Within GGA-PBE, rhombohedral BaPbSSe (R3m) is found to have a formation energy of -1.30 eV/atom. An indium-for-silicon substitution (next to 2 Si and 4 Ti) in monoclinic Ti3WSi8 (C2) (site fraction 1/24) was studied in PW91, where its density of states within about 0.4 eV of the Fermi level equals 0.392 states/eV per atom. The (110) facet of rock-salt ZnO (Fm-3m) (film 6.1 angstroms in thickness) was studied in rigid-ion Morse (force field), where its surface energy equals 1.92 J/m2. An isolated sheet of monoclinic HfTaS2Se2 (Pm) (1 layer thick) was studied in optB88-vdW (remark: doubtful), where its work function equals 5.30 eV. Within r²SCAN, an isolated sheet of Bi2GaSbS6 (remark: doubtful) is found to have an electron affinity of 4.95 eV. Within GGA-PBE, the (110) facet of rutile-type SiO2 (film 9.0 angstroms in thickness) is found to have an ionization energy of 7.73 eV. In the lab, SiO2 (amorphous) shows an ionisation energy of 9.4 eV. trigonal LaBiS3 (P3m1) was studied in revPBE, where its calculated smallest direct gap equals 1.666 eV. Within GGA-PBE, a neutral O vacancy (next to 1 Ge, 1 Si and 1 Sn) in Sn2SiGeO8 (Immm) (24-atom cell, from the pure elements) (remark: doubtful) is found to have a formation energy of 3.52 eV. The (110) surface of Pb7S6Se (C2/m) (8.3 Å film) was studied in r2SCAN+rVV10, where its electron affinity equals 3.51 eV. The (010) surface of Al4PAsSb2 (Cm) (8.3 Å film) was studied in r²SCAN, where its electron affinity equals 4.13 eV. Within GGA-PBEsol, monoclinic RuIr2NiSi8 (P2/m) is found to have a density of states within about 0.4 eV of the Fermi level of 0.363 states/eV per atom. Within PBE+D3(BJ), an isolated sheet of rhombohedral ordered AlSe0.5S0.5 (R3m) (3L) (remark: doubtful) is found to have an electron affinity of 4.06 eV. Within GGA-PBE, rhombohedral ordered AlP0.5As0.5 (R3m) is found to have a calculated band gap of 1.46 eV. Within GGA-PBEsol, monoclinic FeCrSi2 (P21) is found to have a net magnetic moment of 0.16 μB/atom. Within r²SCAN, a neutral oxygen interstitial in rhombohedral ordered Mg0.5Zn0.5O (R3m) (pure-element reservoirs, 28-atom supercell) is found to have a formation energy of 1.54 eV. A neutral F interstitial in GaAlO3 (R32) (40-atom cell) was studied in LAK, where its net spin moment of the cell equals 1 μB and its largest spin moment on one atom equals 0.244 μB.